Calculated properties

We ran r2SCAN meta-GGA on Pu1 S6 Sc3 Y2 [C2/m] and found that its calculated E_gap is 0.00 eV.
When Cr1 Se6 Ti2 [C2/m] is calculated with HSE06 hybrid DFT, the calculated E_gap is 0.00 eV.